According to r2SCAN+rVV10, a regular In-O bond near the boundary between an amorphous SiO2 layer and its amorphous InGaZnO4 underlayer (model 2) (0.4 Å into the amorphous SiO2 from interface 1, total charge 0, reaction: among the atoms of In-O + HCl, a step that breaks In-O, In-O and In-O and forms In-O, In-O, In-Cl and Zn-O) (remark: one path at one site in one model; an end point may not be fully relaxed; may include a change elsewhere in the stack; not checked against measurements) has a ΔEIS vs. neutral site + HCl(g) of 0.46 eV and a final-state energy relative to the isolated neutral site and gas-phase HCl of 0.51 eV.